Q: What does HSE06 ΔSCF on r2SCAN+rVV10 geometries give for a surface In atom (bonded to 4 O; 4.3 Å below the adsorbate-free surface's top heavy atom) beside the adsorbed product of the step O-H* + O-GaMe2* → (O)2GaMe* + CH4 (earlier: GaMe3 binds at O-H and loses Me as CH4) on a-InGaZnO4 (6.9 OH/nm²) (adsorbed at a surface density of 0.86 × 10¹⁴ per cm²) (remark: its lab check passed, but had no case like this; one small patch, and a learned potential made the glass; the surface is metastable, as it has a lower form; the product may have lower forms)?
A: The In 3d5/2 binding energy shift relative to the substrate peak is 0.35 eV.

Task: estimate the HSE06 result for an N vacancy near the Si3N4/polar-Al0.25Ga0.75N interfaces (N-face (000-1) Al0.25Ga0.75N/a-Si3N4 interface 2, site 2.3 Å into the Si3N4, bonded to 3 Si) (remark: one site in one model; a metastable level; a nearby site is lower; a lower state of another sort isn't counted; the defect moves or rebonds away from this site; not converged with the cell's size; this method missed its lab check; includes rebonding).
Answer: position of the vertical 0 → -1 level above the top of the valence band of Al0.25Ga0.75N 4.59 eV, reorganization energy in the final charge state, q = 0 → -1 2.26 eV, position of the vertical -1 → 0 level above the top of the valence band of Al0.25Ga0.75N 1.23 eV, reorganization energy in the final charge state, q = -1 → 0 1.11 eV and ΔQ between the relaxed geometries of charge states 0 and -1 10.9 amu^½ Å